When the reaction Sn* + 4 F* + 4 CH3OH(g) → Sn vacancy + Sn(OCH3)4(g) + 4 HF(g) at a top Sn atom (originally bonded to 6 F) on SnF4(001) (1.65 nm² cell) is calculated with ωB97M-V//r²SCAN+rVV10 (remark: r2SCAN+rVV10 missed its lab check on which materials etch), the energy change of the overall reaction per etched atom is 5.48 eV.

When the reaction Al* + 3 F* + HBr(g) → Al vacancy + AlF2Br(g) + HF(g) at a top Al atom (originally bonded to 6 F) on 6-fold site of α-AlF₃(01-12) (surface unit cell of 1.92 nm²) is calculated with rev-vdW-DF2//r²SCAN+rVV10 (remark: r2SCAN+rVV10 missed its lab check on which materials etch), the energy change of the overall reaction per etched atom is 5.06 eV.

When the reaction Sn* + 4 F* + 2 PMe3(g) → Sn vacancy + SnF4(PMe3)2(g) at a top Sn atom (originally bonded to 5 O and 1 F) on fluorinated rutile SnO2(110), with 9.3 F per nm² (1.29 nm² cell) is calculated with ωB97M-V//r²SCAN+rVV10 (remark: not checked against measurements; sensitive to the slab's thickness), the energy change of the overall reaction per etched atom is 3.52 eV.

When the reaction Ni* + 2 F* + 2 HCOOH(g) → Ni vacancy + Ni(HCOO)2(g) + 2 HF(g) at a top Ni atom (originally bonded to 5 F) on NiF₂ (110) (surface unit cell of 1.20 nm²) is calculated with ωB97M-V//r²SCAN+rVV10 (remark: r2SCAN+rVV10 missed its lab check on which materials etch; another spin state is close in energy), the energy change of the overall reaction per etched atom is 4.85 eV.

We ran ωB97M-V//r²SCAN+rVV10 on the reaction Hf* + 4 F* + HI(g) → Hf vacancy + HfF3I(g) + HF(g) at a top Hf atom (originally bonded to 6 F) on glassy HfOF₂ (surface unit cell of 1.39 nm²) (remark: r2SCAN+rVV10 missed its lab check on which materials etch; one site of one small amorphous model) and found that its energy change of the overall reaction per etched atom is 3.38 eV.

We ran RPBE//r²SCAN+rVV10 on the reaction Cd* + 2 F* + CO(g) → Cd vacancy + CdF2(CO)(g) at a top Cd atom (originally bonded to 7 F) on CdF₂ (111) (surface unit cell of 1.50 nm²) (remark: not checked against measurements) and found that its energy change of the overall reaction per etched atom is 2.34 eV.

We ran HSE06-D3(BJ)//r²SCAN+rVV10 on the reaction Hf* + 4 F* + 4 C2H6(g) → Hf vacancy + Hf(C2H5)4(g) + 4 HF(g) at a top Hf atom (originally bonded to 6 F) on glassy HfF₄ (surface unit cell of 1.39 nm²) (remark: r2SCAN+rVV10 missed its lab check on which materials etch; one site of one small amorphous model) and found that its energy change of the overall reaction per etched atom is 12.41 eV.

When the reaction Zr* + 4 F* + 3 Hacnac(g) → Zr vacancy + ZrF(acnac)3(g) + 3 HF(g) (acnac = 4-iminopent-2-en-2-olate) at a top Zr atom (originally bonded to 6 F; already out on the surface, 6.4 Å from its lattice site) on F-terminated m-ZrO₂(-111) (18.0 F nm⁻²) (reconstructed surface, 1.33 nm² cell) is calculated with RPBE//r²SCAN+rVV10 (remark: r2SCAN+rVV10 missed its lab check on which materials etch; the last uptake includes an O atom's return to its site; the surface has many rebuilt forms, and lower ones may exist; the surface is metastable, as it has a lower form), the energy change of the overall reaction per etched atom is 2.56 eV.

When the reaction La* + 3 Cl* + 3 Htfac(g) → La vacancy + La(tfac)3(g) + 3 HCl(g) (tfac = trifluoroacetylacetonate) at a top La atom (originally bonded to 8 Cl) on LaCl₃ (10-10) (surface unit cell of 1.96 nm²) is calculated with RPBE//r²SCAN+rVV10 (remark: r2SCAN+rVV10 missed its lab check on which materials etch), the energy change of the overall reaction per etched atom is 1.68 eV.

When the etch reaction LaF3(s) + 2 Hdmae(g) → LaF(dmae)2(g) + 2 HF(g) (dmae = 2-dimethylaminoethoxide) of solid LaF₃ (P-3c1) is calculated with ωB97M-V//r²SCAN+rVV10 (remark: only r2SCAN+rVV10 has a lab check's verdict), the energy change of the overall reaction per etched atom is 4.95 eV.

When the reaction Zr* + 4 F* + PEt3(g) → Zr vacancy + ZrF4(PEt3)(g) at a top Zr atom (originally bonded to 6 F) on β-ZrF₄(100) surface (surface unit cell of 1.54 nm²) is calculated with HSE06-D3(BJ)//r²SCAN+rVV10 (remark: not checked against measurements), the energy change of the overall reaction per etched atom is 2.12 eV.

We ran HSE06-D3(BJ)//r²SCAN+rVV10 on the reaction Ga* + 3 F* + iPrOH(g) → Ga vacancy + GaF2(OiPr)(g) + HF(g) at a top Ga atom (originally bonded to 5 F) on GaF₃(01-12) at its fivefold site (surface unit cell of 2.01 nm²) (remark: r2SCAN+rVV10 missed its lab check on which materials etch) and found that its energy change of the overall reaction per etched atom is 4.36 eV.

When the reaction Sr* + 2 F* + Ga(NMe2)3(g) → Sr vacancy + SrF(NMe2)(g) + GaF(NMe2)2(g) at a top Sr atom (originally bonded to 7 F) on SrF₂ (111) (surface unit cell of 1.29 nm²) is calculated with r²SCAN+rVV10 (remark: this method missed its lab check on which materials etch), the energy change of the overall reaction per etched atom is 7.74 eV.

We ran rev-vdW-DF2//r²SCAN+rVV10 on the etch reaction MgO(s) + 2 CH3SH(g) → Mg(SCH3)2(g) + H2O(g) of solid MgO (Fm-3m) (remark: only r2SCAN+rVV10 has a lab check's verdict) and found that its energy change of the overall reaction per etched atom is 3.00 eV.

We ran RPBE//r²SCAN+rVV10 on the reaction Al* + 3 F* + Si(CH3)3(OCH3)(g) → Al vacancy + AlF2(OCH3)(g) + SiF(CH3)3(g) at a top Al atom (originally bonded to 3 F and 3 O) on surface-fluorinated α-Al₂O₃(0001), 10.2 F nm⁻² (reconstructed surface, 1.37 nm² cell) (remark: r2SCAN+rVV10 missed its lab check on which materials etch; the surface has many rebuilt forms, and lower ones may exist) and found that its energy change of the overall reaction per etched atom is 2.68 eV.

We ran RPBE//r²SCAN+rVV10 on the etch reaction PbF2(s) + H(Me2amd)(g) → PbF(Me2amd)(g) + HF(g) (Me2amd = N,N'-dimethylacetamidinate) of bulk PbF2 (Fm-3m) (remark: only r2SCAN+rVV10 has a lab check's verdict) and found that its energy change of the overall reaction per etched atom is 1.70 eV.